We ran harmonic transition-state theory on optB88-vdW//rev-vdW-DF2 on the loss of one F ligand from Al(N(CH<sub>3</sub>)<sub>2</sub>)F<sub>2</sub>* to form Al(N(CH<sub>3</sub>)<sub>2</sub>)F* and F* on Al<sub>3</sub>Ta(110) with Al termination (remark: the same calculation in rev-vdW-DF2 missed its lab check on barriers) and found that its log₁₀ of the forward rate constant k<sub>f</sub> (s⁻¹) at 200 °C is 5.1, its log₁₀ of the forward rate constant k<sub>f</sub> (s⁻¹) at 300 °C is 6.7, its log₁₀ of the forward rate constant k<sub>f</sub> (s⁻¹) at 400 °C is 7.8, its log10 of the reverse rate coefficient in s⁻¹ per surface site at 300 °C, for unit coverages of the reacting species is 13.1 and its common logarithm of the reaction probability per molecule striking the surface from the gas at 300 °C is 0.0. We ran HSE06 on r2SCAN geometries on a Zn atom (bonded to 4 O; 2.91 Å from the defect) at interstitial H (charge +1; as a hydroxyl; nearest metals Ga at 2.4 Å, In at 2.6 Å, In at 2.8 Å, Zn at 2.9 Å and Ga at 3.1 Å) in InGaZnO<sub>4</sub> quenched into the amorphous state at 270 K ps⁻¹ (remark: such values missed their lab check; a learned potential made the glass) and found that its electric quadrupole interaction constant C_Q(⁶⁷Zn) is 24.9 MHz. We ran ωB97M-V//ωB97X-D3(BJ) on the gas-phase dissociation AsH(OMe) → As(OMe) + H (remark: not checked against measurements) and found that its bond dissociation energy at 0 K is 2.85 eV. We ran ωB97M-V//r2SCAN+rVV10 on the reaction BuPO3H2 → O2P(OH)Bu* + H* (by O-H scission; BuPO3H2 = butylphosphonic acid) on hydroxylated m-ZrO<sub>2</sub>(-111) slab carrying 4.5 bridging OH per nm² (1.33 nm² supercell) (remark: r2SCAN+rVV10 missed its lab check on barriers; a lower path may exist; includes a rearrangement of the surface) and found that its activation energy from the adsorbed state is 0.02 eV. When an O atom (bonded to 3 In; 3.88 Å from the defect) at interstitial H (charge -1; as H on metal; nearest metals In at 1.9 Å, In at 1.9 Å, Zn at 2.8 Å, Zn at 2.9 Å and In at 3.1 Å) in a-InZnO (In:Zn = 5:1) is calculated with HSE06 on r2SCAN geometries (remark: such values missed their lab check; a learned potential made the glass; usually not the lowest form at this charge; includes a lasting rearrangement of the glass), the ¹⁷O quadrupolar coupling constant C_Q is 5.88 MHz. We ran GGA-PBEsol on charge-compensated Gd/Ce co-doped polar orthorhombic ZrO<sub>2</sub> (Pca2_1) with Gd on 6.25% and Ce on 3.12% of cation sites and vacancies on 1.56% of O sites (σ = 0, Zr<sub>29</sub>Gd<sub>2</sub>CeO<sub>63</sub> SQS (one configuration), monodomain, direction 1 = longest axis, direction 3 = +P defined from the fluorite structure) (remark: not checked against measurements) and found that its stiffness tensor element c<sub>11</sub> is 338 GPa, its stiffness tensor element c<sub>22</sub> is 361 GPa, its stiffness tensor element c<sub>33</sub> is 357 GPa, its stiffness tensor element c<sub>23</sub> is 125 GPa, its stiffness tensor element c<sub>13</sub> is 116 GPa and its stiffness tensor element c<sub>12</sub> is 141 GPa. When the reaction H* + H* → H2(g) (recombinative desorption) at the two atoms of one dimer (Si-H and Si-H) on Si-terminated Ge(001)-(2×1), clean apart from the reaction site, with Si as the top atomic layer (2.56 nm² surface cell) is calculated with r2SCAN+rVV10 (remark: this method missed its lab check on barriers), the reaction barrier is 2.48 eV and the barrier for the back reaction of the adsorbed products is 0.41 eV. We ran scalar-relativistic PBE0 on a single gas-phase pair of neutral B and Cs atoms (b = 0 trajectory on the lowest electronic state found, as a function of relative translational energy) (remark: not checked against measurements) and found that its turning-point distance for a collision energy of 3000 eV is 0.260 Å.